{"formula": "lutetium silicide LuSi", "sg": "No. 63", "case": "Va_Lu defect", "xc": "DFT-PBEsol", "remark": "the same calculation in r2SCAN missed its lab check on diffusion in compounds", "effective formation energy (stoichiometric crystal at 300 °C) [eV]": 2.25}